Crystal; Space group; System; Functional; Remark; Result
WMoO₄; #187; -; r2SCAN+rVV10; -; m_e* 0.63 mₑ
ZrTaSi₄; #3; -; GGA-PBEsol; -; density of electronic states g(E) within roughly 0.4 eV on either side of the Fermi level 0.253 states/eV per atom
Pb₂TiCrO₆; #123; -; SCAN; -; total magnetic moment per atom 0.2 μB/atom
rock-salt ZnO; Fm-3m; +3% biaxial strain in the (001) plane; rigid-ion Morse (force field); -; "E_strain 15.47 meV/atom; mean in-plane normal stress in the tension-positive convention 8.354 GPa"
Mo₄AlS₈; #216; -; rSCAN; -; "density of electronic states g(E) within roughly 0.4 eV on either side of the Fermi level 0.453 states/eV per atom; spin polarisation near the Fermi level -25.83 %; maximum atom-resolved spin moment 0.205 μB"
ScMnNi2P2; Pmn21; +3% biaxial strain in the (001) plane, other dimensions held; SevenNet-0 (machine-learned potential); -; "E_strain 21.07 meV/atom; mean in-plane normal stress in the tension-positive convention 8.341 GPa"
cubic WO₃; -; -1.5% strain along [110], no Poisson relaxation; PET-OMAD-S (machine-learned potential); without LO-TO splitting; ω_max(Γ) 621 cm⁻¹
ZrP₂; #191; -; r2SCAN meta-GGA; doubtful; average band velocity magnitude at E_F 7.367 10⁵ m/s